DFT results

Compound & Space group & Case & Method & Result \\
\hline
CdNaSb & Pnma & In$_{Cd}$, 1 out of 8 & r2SCAN meta-GGA & substitution energy 0.55 eV \\
AlInPSb & P3m1 & Mg$_{In}$, x_Mg = 25% & GGA-PBE & DOS within ~0.4 eV of E$_{F}$ 0.149 states/eV per atom \\